First-principles data

Task: estimate the HSEsol result for Li4SrN2 [I41/amd].
Answer: calculated min. direct gap 2.135 eV

Task: estimate the B3LYP result for RuTe₂ [#205] (+3% biaxial strain in the (001) plane).
Answer: calculated min. direct gap 1.447 eV

Task: estimate the HSE result for ordered In₀.₅Ga₀.₅P₀.₅As₀.₅ [#160] (-2.4% biaxial strain in the (0001) plane).
Answer: calculated min. direct gap 0.936 eV

Task: estimate the GGA-PBE result for cubic perovskite BaZrO₃.
Answer: calculated min. direct gap 3.393 eV
Measurements on BaZrO3 (Pm-3m) find a smallest direct gap of 5.3 eV (cubic perovskite, Gamma-Gamma).